Calculated properties

BiSbSeTe2, atomically thin sheet, +4% in-plane biaxial strain | DFT (LDA) | lowest zone-centre optic mode frequency (negative when imaginary): 43.25 cm-1